[r2SCAN] ZnO in P6_3mc, 90° Shockley partial on (0001), Burgers vector 1/3⟨1-100⟩, line along ⟨11-20⟩, glide plane (0001), core structure: glide set, unreconstructed, dipole array with cores 15 Å apart (remark: not checked against measurements; the cell has little or no gap, so it may not be converged): shortest Zn-O bond length at the O core = 1.85 Å, maximum Zn–O bond length at the O core = 2.18 Å
[PBEsol] LiAl in Fd-3m, Li-Al divacancy (remark: not checked against measurements; its lowest form is 2 × Li vacancy plus Li on Al's site): pairing energy for 2 × Li vacancy and Li on Al's site (positive = bound) = -0.22 eV
[HSE06 on r2SCAN geometries] non-crystalline In–Ga–Zn oxide with [In]:[Ga]:[Zn] = 1:2:1, Ga atom (bonded to 5 O; 3.80 Å from the defect) at an O vacancy holding one H (charge +1; as H on metal; the missing O was bonded to 1 In, 1 Ga and 1 Zn; nearest metals Ga at 1.8 Å, In at 2.1 Å, Zn at 2.5 Å, Ga at 2.8 Å and Zn at 3.4 Å) (remark: such values missed their lab check; a learned potential made the glass): ⁷¹Ga NMR quadrupolar coupling parameter C_Q = -31.1 MHz
[PBEsol on r2SCAN+rVV10 geometries] H⁺ bound to O at the 180° (010) domain wall in orthorhombic Pca2_1 ZrO2, sign-flipped tetragonal distortion, zero polar-layer shift, Pbca-like at the wall, q = +1, defect at x = 0.25, y = 0.75, z = 0.25 of the nonpolar parent cell, 3-fold O site, areal density 1/(54 Å²) on the wall, wall migration with oxygen passing through the plane of cations (remark: not checked against measurements; uncorrected for its images' field, which can attract the wall): barrier to the wall stepping through the defect in the more favorable direction = 0.645 eV, activation energy for the domain wall to step through the defect (harder direction) = 0.690 eV, overall energy barrier for the domain wall to pass the defect, easier direction = 0.721 eV, overall migration barrier of the domain wall past the defect in the harder direction = 0.739 eV
[PBE0-D3(BJ)] gas-phase reaction Y(NHMe)3 → YH(NHMe)2 + HN=CH2: imaginary frequency of the transition state (absolute value) = 230 cm-1, transition-state C-H bond length (bond being broken) = 2.472 Å, transition-state Y-N bond length (bond being broken) = 2.419 Å, dTS(Y-H), forming bond = 2.077 Å
[transition-state theory on HSE06-D3(BJ)//r2SCAN+rVV10] amorphous Si3N4 with 4.3 NH2 and 4.3 NH per nm², reaction C5HF6O2* + H2 → Hhfac + H* at a full inhibitor layer of hexafluoroacetylacetone (enol) (bound by Hhfac + NH2* → C5HO2F6* + NH3; 1.7 per nm²), 1.16 nm² cell, gas at 10 Pa (remark: r2SCAN+rVV10 missed its lab check on layers' densities and losses; its edge-sharing tetrahedra may be unusually reactive; one patch of a glass that a learned potential made; the slab has a lower form): Arrhenius parameter Ea for the rate constant from the adsorbed state at 250 °C = 2.06 eV, log10 of the surface reaction rate constant relative to the adsorbed state, k in s⁻¹, T = 250 °C = -11.0, common logarithm of the rate coefficient for the reverse process (per second) at 250 °C = -2.0, Arrhenius-form activation energy for release of the gaseous product from the surface at 250 °C = 0.51 eV, log10 k in s⁻¹ for the product desorption step at 250 °C = 12.6, log10 of the reactive sticking probability at 250 °C = -23.2
[PBEsol] interstitial H at the Σ5 (310)[001] symmetric tilt grain boundary in θ-CuAl2, solute coverage of one atom per 0.91 nm² (remark: not checked against measurements): segregation energy of the most favorable segregation site, with respect to an interstitial site in bulk CuAl2 (negative for binding) = 0.00 eV
[HISS] wurtzite GaN, nitrogen–gallium divacancy, total spin moment of 1 μB in the -1 charge state and 0 μB in the -2 charge state (remark: such values missed their lab check): full width at half maximum of the emission band at 0 K for electron capture at charge -1 = 0.45 eV, 0 K emission peak width (FWHM) for capture of a VBM hole by the -2 charge state = 0.43 eV
[r2SCAN with semicore states] amorphous In-Zn oxide (In:Zn = 1:3), In atom (bonded to 5 O at 2.09 to 2.23 Å), defect-free, quenched sample 2 (remark: such values missed their lab check, which had only other elements; a learned potential made the glass): C_Q(¹¹⁵In) = 296 MHz
[HSE06] gamma-NiZrH3, r2SCAN cell and atomic positions, with b > c > a: specific Sharvin conductance, (111) plane = 0.553 ×10¹⁵ S/m²
[RPBE//rev-vdW-DF2] elementary step CoH(PF2)(PF3)2* → CoH(PF3)2* + PF2* on CoAl(110) with mixed Al/Co termination (remark: the program warned about an electronic state): reaction barrier measured from the adsorbed reactant = 0.54 eV
[DD-PBE0 + transition-state theory with r2SCAN prefactors] interstitial H in amorphous In-Ga-Zn oxide (In:Ga:Zn = 4:2:3), 168-atom sample no. 5 (remark: a learned potential made the glass; the activation energy is too high, to judge by measurements): Arrhenius Ea of defect diffusivity D, charge +1, 100–400 °C = 1.50 eV, log10 of the diffusion pre-exponential factor D0 in cm²/s, charge state +1, 100 to 400 °C = 0.0
[HSE06 on r2SCAN geometries] non-crystalline In-Zn oxide of metal composition In:Zn = 1:1, O atom (bonded to 2 In and 2 Zn; 3.34 Å from the defect) at interstitial H (charge -1; as a hydroxyl; nearest metals In at 2.6 Å, Zn at 2.6 Å, In at 2.6 Å, Zn at 2.7 Å and In at 2.9 Å) (remark: such values missed their lab check; a learned potential made the glass; it may ionize in a larger cell; metals trap two of the electrons, and in HSE06 such forms are almost never as stable as charge +1): ¹⁷O C_Q = 1.30 MHz
[collision-limit rate theory on ωB97M-V//ωB97X-D3(BJ)] vapor-phase ligand metathesis of Hf(CH3O)4 with BH3 giving HfH(CH3O)3 and BH2OCH3 (remark: not checked against measurements; no saddle was found, and the real rate may be far lower; the pair may be trapped as a complex): upper bound on log10 k_HPL at 100 °C (k in cm³/molecule/s) = -9.3, upper bound on log10 k_HPL at 200 °C (k in cm³/molecule/s) = -9.2, upper bound on log10 k_HPL at 300 °C (k in cm³/molecule/s) = -9.2, upper bound on log10 k_HPL at 400 °C (k in cm³/molecule/s) = -9.1
[ωB97M(2)//PBE0-D3(BJ)] gas-phase reaction SiMe3(OMe) + NH3 → SiMe2(NH2)(OMe) + CH4 (remark: not checked against measurements; the barrier from the reactants' complex may be much higher): single-step enthalpy of the transition state relative to separated reactants at 298 K = 202.4 kJ/mol
[HSE06 on r2SCAN geometries] non-crystalline In–Ga–Zn oxide with [In]:[Ga]:[Zn] = 5:1:3, O atom (bonded to 3 In and 1 Zn; 2.72 Å from the defect) at an O vacancy holding two H (charge +2; as one H on metal and a hydroxyl; the missing O was bonded to 3 In and 1 Zn; nearest metals In at 2.0 Å, In at 2.5 Å, In at 2.6 Å, Zn at 2.6 Å and In at 3.6 Å) (remark: such values missed their lab check; a learned potential made the glass): ¹⁷O C_Q = 3.10 MHz